{"formula": "(101) face of α-cristobalite (SiO2) bearing 4.9 single silanols (≡Si–OH) per square nanometre", "case": "reaction O-H* + SiH3Me → O-SiH2Me* + H2 (first ligand exchange), 1.63 nm² surface cell", "xc": "HSE06-D3(BJ)//r²SCAN+rVV10", "remark": "r2SCAN+rVV10 missed its lab check on barriers", "activation barrier (from the adsorbed state) [eV]": 1.66, "transition-state energy (relative to the separated reactants) [eV]": 1.29, "reverse barrier (from the adsorbed products) [eV]": 2.26, "overall barrier (largest rise from any state to a later one, desorption included) [eV]": 1.66}